DFT results

When the neutral Va_Nb defect in NbWAl6 (space group P4/mmm, No. 123) (32 atoms per supercell) is calculated with r2SCAN meta-GGA, the near-Fermi-level density of states (DOS, window half-width ≈ 0.4 eV) is 0.341 states/eV per atom.

When a nanosheet of 2H-WTe2 (layer count 1) is calculated with PBE+SOC, the valence band maximum below the vacuum level is 4.40 eV.

We ran GGA-PBE on NaCd2Ga (space group F-43m, No. 216) and found that its V/N is 22.4 Å³/atom.

We ran PBE+D3(BJ) on a neutral Pt interstitial in SnPtSe4 (space group P-3m1) (24-atom cell) and found that its maximum host-atom displacement is 0.469 Å.